r2SCAN with semicore states gives an O atom (bonded to 1 In and 3 Zn at 1.98 to 2.21 Å) in amorphous InGaZnO4 (defect-free, quenched sample 5) (remark: such values missed their lab check; a learned potential made the glass) a ¹⁷O quadrupolar coupling constant C_Q of 4.07 MHz. PBE0-D3(BJ)/SMD//B3LYP-D4 with no outer waters and a literature proton hydration energy predicts that the aqueous half-reaction [Ti(OH)(H2O)5]³⁺ + e⁻ ⇌ [Ti(OH)(H2O)5]²⁺ (remark: the same calculation in ωB97M-V/SMD missed its lab check; the method's mean absolute error on like measurements is 0.38 V) has a standard reduction potential on the SHE scale of 1.18 V.